1. BaCaVO<sub>4</sub> (I4mm), same cell size and shape as SrCaVO<sub>4</sub>: DFT-PBEsol calculated band gap 0.00 eV
2. In4PAs3 (P-43m), -0.8% uniaxial strain along [111]: hybrid DFT (HSE06) calculated band gap 0.42 eV
3. GeSiO<sub>4</sub> (P-42<sub>1</sub>m), biaxially strained by +1.2% in the (001) plane: HSE06@PBE calculated band gap 4.82 eV
4. Sn<sub>3</sub>SiGe<sub>4</sub> (Amm2): DFT-PBE calculated band gap 0.00 eV
5. In2Al2N3P (Pmm2), on the lattice of Ga2Al2N3P: MS2 calculated band gap 0.00 eV
6. CaMgPI (R3m), same cell size and shape as CaMgPBr: PBE0@PBE calculated band gap 3.36 eV
7. WMo<sub>7</sub> (P2/m), +3.6% shear, axes [001] and [010]: DFT-PBEsol calculated band gap 0.00 eV
8. FeCo2 (R3m), +3% biaxial strain in the (10-10) plane, other dimensions held: vdW-DF2 calculated band gap 0.00 eV
9. HfZr<sub>2</sub>SnO<sub>8</sub> (Amm2): DFT-PBE calculated band gap 2.76 eV
10. Zn<sub>2</sub>Hg<sub>2</sub>S<sub>2</sub>TeSe (Pm): DFT-PBE calculated band gap 0.00 eV
11. MgH<sub>2</sub>MoO<sub>5</sub> (P-1), ε_[001] = -1%, uniaxial: PBE0@PBE calculated band gap 6.60 eV
12. CaMg<sub>2</sub>Sb<sub>2</sub> (P-3m1): WC calculated band gap 0.71 eV